DFT results

When cubic Lu4C3 in I-43d is calculated with DFT (PBEsol), the average volume per atom is 15.2 Å³ per atom. We ran PET-OMat-S+D3(BJ) (machine-learned potential) on tetragonal GaSc3N4 in I4/mmm (under 10 GPa pressure) and found that its average volume per atom is 10.4 Å³ per atom.